DFT results

Compound & Space group & Theory & Result \\
\hline
Mn3Cr3Te8 & #166 & r2SCAN+rVV10 & states at the Fermi level per eV per atom of its element (Mn 3d) 0.13; states at the Fermi level per eV per atom of its element (Cr 3d) 0.082; states at the Fermi level per eV per atom of its element (Te 5s) 0.007; states at the Fermi level per eV per atom of its element (Te 5p) 0.26 \\
CoIr & P-6m2 & r2SCAN meta-GGA & states at the Fermi level per eV per atom of its element (Co 3d) 0.82; states at the Fermi level per eV per atom of its element (Ir 5d) 0.50 \\
Ba3ZnIn & #14 & r2SCAN meta-GGA & states at the Fermi level per eV per atom of its element (Ba 5d) 0.65; states at the Fermi level per eV per atom of its element (Zn 3d) 0.003; states at the Fermi level per eV per atom of its element (In 5s) 0.019; states at the Fermi level per eV per atom of its element (In 5p) 0.64 \\
Y2Rh3Ge & R-3m & r2SCAN meta-GGA & states at the Fermi level per eV per atom of its element (Y 4d) 0.45; states at the Fermi level per eV per atom of its element (Rh 4d) 0.43; states at the Fermi level per eV per atom of its element (Ge 4s) 0.032; states at the Fermi level per eV per atom of its element (Ge 4p) 0.42 \\
Sc5CoPd2 & #55 & r2SCAN meta-GGA & states at the Fermi level per eV per atom of its element (Sc 3d) 0.59; states at the Fermi level per eV per atom of its element (Co 3d) 0.28; states at the Fermi level per eV per atom of its element (Pd 4d) 0.12 \\
La2AgZn4In3 & #115 & r2SCAN meta-GGA & states at the Fermi level per eV per atom of its element (La 5d) 0.83; states at the Fermi level per eV per atom of its element (La 4f) 0.085; states at the Fermi level per eV per atom of its element (Ag 4d) 0.051; states at the Fermi level per eV per atom of its element (Zn 3d) 0.009; states at the Fermi level per eV per atom of its element (In 5s) 0.024; states at the Fermi level per eV per atom of its element (In 5p) 0.34 \\
V4InGaN2 & #187 & r2SCAN meta-GGA & states at the Fermi level per eV per atom of its element (V 3d) 0.95; states at the Fermi level per eV per atom of its element (In 5s) 0.060; states at the Fermi level per eV per atom of its element (In 5p) 0.18; states at the Fermi level per eV per atom of its element (Ga 4s) 0.026; states at the Fermi level per eV per atom of its element (Ga 4p) 0.18; states at the Fermi level per eV per atom of its element (N 2p) 0.10 \\
Y3Zn4Ga4 & #71 & r2SCAN meta-GGA & states at the Fermi level per eV per atom of its element (Y 4d) 0.94; states at the Fermi level per eV per atom of its element (Zn 3d) 0.014; states at the Fermi level per eV per atom of its element (Ga 4s) 0.013; states at the Fermi level per eV per atom of its element (Ga 4p) 0.34 \\
La12Ni6O25 & C222 & r2SCAN+U & states at the Fermi level per eV per atom of its element (La 5d) 0.003; states at the Fermi level per eV per atom of its element (La 4f) 0.002; states at the Fermi level per eV per atom of its element (Ni 3d) 0.13; states at the Fermi level per eV per atom of its element (O 2p) 0.063 \\
NiRu2Ga3 & #65 & r2SCAN meta-GGA & states at the Fermi level per eV per atom of its element (Ni 3d) 0.20; states at the Fermi level per eV per atom of its element (Ru 4d) 0.37; states at the Fermi level per eV per atom of its element (Ga 4s) 0.010; states at the Fermi level per eV per atom of its element (Ga 4p) 0.086 \\
CuAg4Au5 & #123 & r2SCAN meta-GGA & states at the Fermi level per eV per atom of its element (Cu 3d) 0.10; states at the Fermi level per eV per atom of its element (Ag 4d) 0.040; states at the Fermi level per eV per atom of its element (Au 5d) 0.080 \\
TaIr3 & #194 & r2SCAN meta-GGA & states at the Fermi level per eV per atom of its element (Ta 5d) 0.11; states at the Fermi level per eV per atom of its element (Ir 5d) 0.35 \\
ScCo2RuB & #123 & r2SCAN meta-GGA & states at the Fermi level per eV per atom of its element (Sc 3d) 0.097; states at the Fermi level per eV per atom of its element (Co 3d) 0.62; states at the Fermi level per eV per atom of its element (Ru 4d) 0.38; states at the Fermi level per eV per atom of its element (B 2p) 0.066 \\
Sr2CaPd4Zn3 & #115 & r2SCAN meta-GGA & states at the Fermi level per eV per atom of its element (Sr 4d) 0.45; states at the Fermi level per eV per atom of its element (Ca 3d) 0.35; states at the Fermi level per eV per atom of its element (Pd 4d) 0.12; states at the Fermi level per eV per atom of its element (Zn 3d) 0.006 \\
BaPd3Sb & #74 & r2SCAN meta-GGA & states at the Fermi level per eV per atom of its element (Ba 5d) 0.22; states at the Fermi level per eV per atom of its element (Pd 4d) 0.24; states at the Fermi level per eV per atom of its element (Sb 5s) 0.030; states at the Fermi level per eV per atom of its element (Sb 5p) 0.44 \\
LaPd8Ga4 & #139 & r2SCAN meta-GGA & states at the Fermi level per eV per atom of its element (La 5d) 0.62; states at the Fermi level per eV per atom of its element (La 4f) 0.064; states at the Fermi level per eV per atom of its element (Pd 4d) 0.28; states at the Fermi level per eV per atom of its element (Ga 4s) 0.047; states at the Fermi level per eV per atom of its element (Ga 4p) 0.47 \\
SrLa2Ag2Al7 & #166 & r2SCAN meta-GGA & states at the Fermi level per eV per atom of its element (Sr 4d) 0.41; states at the Fermi level per eV per atom of its element (La 5d) 0.83; states at the Fermi level per eV per atom of its element (La 4f) 0.079; states at the Fermi level per eV per atom of its element (Ag 4d) 0.046; states at the Fermi level per eV per atom of its element (Al 3p) 0.33 \\
CoPd12Pt3 & P4/mmm & r2SCAN meta-GGA & states at the Fermi level per eV per atom of its element (Co 3d) 0.68; states at the Fermi level per eV per atom of its element (Pd 4d) 1.10; states at the Fermi level per eV per atom of its element (Pt 5d) 1.39 \\
Sr2Mg6Al3 & #189 & r2SCAN meta-GGA & states at the Fermi level per eV per atom of its element (Sr 4d) 0.67; states at the Fermi level per eV per atom of its element (Al 3p) 1.05 \\
SrAgGe & #187 & r2SCAN meta-GGA & states at the Fermi level per eV per atom of its element (Sr 4d) 0.28; states at the Fermi level per eV per atom of its element (Ag 4d) 0.072; states at the Fermi level per eV per atom of its element (Ge 4s) 0.012; states at the Fermi level per eV per atom of its element (Ge 4p) 0.66 \\
Pt2InSn & #187 & r2SCAN meta-GGA & states at the Fermi level per eV per atom of its element (Pt 5d) 0.19; states at the Fermi level per eV per atom of its element (In 5s) 0.069; states at the Fermi level per eV per atom of its element (In 5p) 0.31; states at the Fermi level per eV per atom of its element (Sn 5s) 0.068; states at the Fermi level per eV per atom of its element (Sn 5p) 0.43 \\
Zr2Ru5Si2Sb & #127 & r2SCAN meta-GGA & states at the Fermi level per eV per atom of its element (Zr 4d) 0.21; states at the Fermi level per eV per atom of its element (Ru 4d) 0.42; states at the Fermi level per eV per atom of its element (Si 3p) 0.056; states at the Fermi level per eV per atom of its element (Sb 5s) 0.10; states at the Fermi level per eV per atom of its element (Sb 5p) 0.15 \\
Ga2GeBi & #122 & r2SCAN+rVV10 & states at the Fermi level per eV per atom of its element (Ga 4s) 0.017; states at the Fermi level per eV per atom of its element (Ga 4p) 0.34; states at the Fermi level per eV per atom of its element (Ge 4s) 0.009; states at the Fermi level per eV per atom of its element (Ge 4p) 0.56; states at the Fermi level per eV per atom of its element (Bi 6s) 0.006; states at the Fermi level per eV per atom of its element (Bi 6p) 0.75 \\
FeIrGa & P-62m & r2SCAN meta-GGA & states at the Fermi level per eV per atom of its element (Fe 3d) 0.53; states at the Fermi level per eV per atom of its element (Ir 5d) 0.29; states at the Fermi level per eV per atom of its element (Ga 4s) 0.035; states at the Fermi level per eV per atom of its element (Ga 4p) 0.15 \\